We ran vdW-DF2 on 3R-MoSSe (uniaxial strain ∥ [11-20]: +3%) and found that its energy relative to the unstrained structure is 7.633 meV/atom and its uniaxial stress (+ tensile, − compressive) is 3.603 GPa.

We ran HSE06 hybrid DFT on magnesium monoxide and found that its calculated band-gap energy is 6.59 eV. Measurements on it find a band gap of 7.8 eV (direct).

We ran DFT (PBE) on Ge2InScTe5 (P3m1) (remark: doubtful: it includes the strain energy of another functional's geometry) and found that its E_form is -0.42 eV atom⁻¹.

When CdCl6Cs2Pb (Fm-3m) is calculated with DFT (PBEsol), the hole effective mass mh* harmonically averaged over directions is 0.566 m0, the arithmetic mean of the Voigt and Reuss shear moduli is 11.45 GPa, the Young's modulus (Voigt–Reuss–Hill average) is 30.49 GPa, the stiffness matrix element C11 is 58.67 GPa and the stiffness matrix element C12 is 15.84 GPa.

When ordered Sn0.5Ge0.5S2 (P-3m1) (sheared by +3.38% between the [11-20] and [0001] axes) is calculated with rev-vdW-DF2 (remark: doubtful), the me* is 0.38 m0.

When Ta5W3 (Im-3m) is calculated with EAM (force field), the arithmetic mean of the Voigt and Reuss shear moduli is 91.85 GPa, the Young's modulus (Voigt–Reuss–Hill average) is 243.1 GPa, the stiffness matrix element C11 is 322.1 GPa, the stiffness matrix element C12 is 182.9 GPa and the stiffness matrix element C44 is 110.6 GPa.

When AlHfN3Ti3 (P-6m2) is calculated with DFT (PBEsol), the density of electronic states g(E) within roughly 0.4 eV on either side of the Fermi level is 0.283 states/eV per atom.

When copper metastannate (R-3) is calculated with MACE-MPA-0 (machine-learned potential), the E_form is -1.21 eV atom⁻¹.

We ran LDA (VWN) on Al2CaO6Sr (P4/mmm) (uniaxial strain ∥ [001]: +1.5%) and found that its density of electronic states g(E) within roughly 0.2 eV on either side of the Fermi level is 0.647 states/eV per atom.

When GaN4Sc2Y (R-3m) (R-3m site ordering, fraction of unlike pairs = 20%) is calculated with SCAN (remark: doubtful: it includes the strain energy of another functional's geometry), the energy per atom referenced to the R3m-ordered phase with 20% unlike pairs is 0.249 meV/atom.

When AlNbO2 (R-3m) is calculated with DFT (PBEsol), the ρ is 6.033 g/cm3, the mean NN distance is 2.085 Å, the lattice parameter along the a axis is 2.786 Å, the lattice constant c is 18.66 Å and the Al-site bond length averaged over the 6 nearest neighbours is 1.898 Å.

We ran r2SCAN meta-GGA on ordered Sn0.125Si0.875 (P3m1) ((0001) biaxial strain, ε = -1%) and found that its V/N is 21.4 Å³ per atom.

We ran rSCAN on Cl6CsRbZr (F-43m) and found that its calculated Eg (direct) is 4.074 eV.

We ran DFT (PBE) on TaTe4Zr (P-3m1) (uniaxial strain ∥ [11-20]: +0.75%) and found that its density of electronic states g(E) within roughly 0.2 eV on either side of the Fermi level is 0.553 states/eV per atom.

We ran DFT (PBEsol) on orthorhombic NiSiTi and found that its density of electronic states g(E) within roughly 0.4 eV on either side of the Fermi level is 0.527 states/eV per atom.

We ran DFT-LDA on GaSc3N4 (Pmmm) and found that its V/N is 10.5 Å³ per atom.